Cr3Fe2Al6 (space group Immm) by r²SCAN (remark: doubtful: it includes the strain energy of another functional's geometry) => alloy formation enthalpy from the Immm parent compounds Fe₅Al₆ and Cr₅Al₆ 1.293 meV/atom